DFT results

ordered BaZr0.5Ti0.5O3 (Pmm2), -1.6% strain applied along the [100] axis by DFT (PBEsol) => CBM effective mass 0.67 m0